Computed values

r²SCAN predicts that monoclinic HfZrTaNbSn2 [No. 5] has an atomic volume of 21.0 Å3/atom.